With r2SCAN+rVV10, we obtain for amorphous Ta62Hf17Ge11Si10 oxide (remark: a learned potential made the glass) a harmonic heat capacity (500 K) of 0.377 J/(g K) and a harmonic heat capacity (600 K) of 0.392 J/(g K).

Calculations on a-Si$_{0.68}$Al$_{0.32}$O$_x$N$_y$ (N/(N+O) = 0.68) with r2SCAN+rVV10 (remark: a learned potential made the glass) yield a harmonic heat capacity (500 K) of 0.973 J/(g K) and a harmonic heat capacity (600 K) of 1.04 J/(g K).

With r2SCAN+rVV10, we obtain for amorphous Ti50Ta30Zr20 oxide (remark: a learned potential made the glass) a harmonic heat capacity (500 K) of 0.528 J/(g K) and a harmonic heat capacity (600 K) of 0.547 J/(g K).

Calculations on amorphous Si95Ca5 oxide with r2SCAN+rVV10 (remark: a learned potential made the glass) yield a harmonic heat capacity (100 K) of 0.265 J/(g K), a harmonic heat capacity (150 K) of 0.414 J/(g K), a harmonic heat capacity (200 K) of 0.539 J/(g K), a harmonic heat capacity (250 K) of 0.644 J/(g K), a harmonic heat capacity (300 K) of 0.733 J/(g K) and a harmonic heat capacity (400 K) of 0.869 J/(g K).

Calculations on amorphous Al$_{0.75}$W$_{0.25}$ alloy with DFT-r2SCAN (remark: a learned potential made the glass; some cells are partly ordered) yield a harmonic heat capacity (500 K) of 0.362 J/(g K) and a harmonic heat capacity (600 K) of 0.367 J/(g K).

Calculations on amorphous As12Ge8S80 with r2SCAN+rVV10 (remark: a learned potential made the glass) yield a harmonic heat capacity (500 K) of 0.588 J/(g K) and a harmonic heat capacity (600 K) of 0.596 J/(g K).

With r2SCAN+rVV10, we obtain for a-Ti$_{0.36}$Ge$_{0.31}$Hf$_{0.26}$La$_{0.07}$O$_{1.965}$ (remark: a learned potential made the glass) a harmonic heat capacity (100 K) of 0.171 J/(g K), a harmonic heat capacity (150 K) of 0.260 J/(g K), a harmonic heat capacity (200 K) of 0.330 J/(g K), a harmonic heat capacity (250 K) of 0.384 J/(g K), a harmonic heat capacity (300 K) of 0.424 J/(g K) and a harmonic heat capacity (400 K) of 0.477 J/(g K).

With r2SCAN+rVV10, we obtain for a-Si$_{0.8}$Mg$_{0.2}$O$_x$N$_y$ (N/(N+O) = 0.8) (remark: a learned potential made the glass) a harmonic heat capacity (500 K) of 0.978 J/(g K) and a harmonic heat capacity (600 K) of 1.04 J/(g K).